We ran HSE06 hybrid DFT on Cl on O's site in amorphous TiO2 (mean over sites) (remark: this method failed its lab check; a learned potential made the glass; only 3 of 6 sites gave a value) and found that its effective correlation energy U_eff at q = 0 is 0.10 eV.
We ran HSE06 hybrid DFT on selenium substituting for oxygen (Se_O) in amorphous Hf33.33O66.67 (at.%) (average over sites) (remark: this method failed its lab check; a learned potential made the glass) and found that its effective correlation energy U_eff at q = +1 is -1.19 eV and its effective correlation energy U_eff at q = 0 is 3.18 eV.